First-principles data

InSb2S4Cl (C2/m), Mn on In's site by DD-RSH-CAM → (0/-1) level relative to the valence band maximum 0.25 eV, (0/-1) level's depth below the conduction band minimum 2.06 eV
MoSi2O6 (C2/c), (110) surface, ending in O over MoO by r2SCAN+U → m_loc of the uppermost Mo sites 0.95 μ_B